r²SCAN+rVV10 run on Rb4HI2Cl (P2/m) finished: shortest Rb–H bond length = 3.19 angstrom, shortest Rb–Cl bond length = 3.28 angstrom, shortest Rb–I bond length = 3.56 angstrom